DFT results

transition-state theory on optB88-vdW//r2SCAN+rVV10 (no better than guessing on published processes) run on TiN(111), with a full layer of F in the places of the next N versus methylated amorphous SiO2 (a model of SiOCH), with 2.8 Si-CH3 and 1.4 OH per nm², initial uptake of tricarbonyl(2,3-dimethylbutadiene)ruthenium with no inhibitor, p_precursor = 10 Pa (remark: r2SCAN+rVV10 missed its lab check on sticking probabilities; first steps on ideal surfaces, not a film's selectivity; one patch of a glass that a learned potential made; the limits are for a further step that takes 1 s or no time; the slab may have a lower form; this approach missed its lab check on selectivity; uptake on F-covered TiN may be too high; uptake on SiOCH may be too low) finished: lower limit of log10 of the uptake rate on F-covered TiN over that on SiOCH (250 °C) = -4.0, lower limit of log10 of the uptake rate on F-covered TiN over that on SiOCH (350 °C) = -3.0, upper limit of log10 of the uptake rate on F-covered TiN over that on SiOCH (250 °C) = -2.2, upper limit of log10 of the uptake rate on F-covered TiN over that on SiOCH (350 °C) = -0.5